We ran r2SCAN+rVV10 on a T-phase (P42/nmc) HfO2 (101) film with 8 layers of metal ions and vacuum on both sides (4 adsorbed H2O per face per 45 Å² surface unit cell, indices based on a 3.6 × 3.6 × 5.2 Å unit cell) (remark: not checked against measurements; it may have no barrier to the lower form; only metastable) and found that its E_form from bulk monoclinic P21/c and free molecular H2O at 0 K is 79.1 meV per cation and its ΔE above the lowest-energy configuration found for the same film is 30 meV per cation.